First-principles data

Mn<sub>2</sub>In<sub>2</sub>O<sub>7</sub> (Fd-3m); HSE06; energy of formation -1.64 eV/atom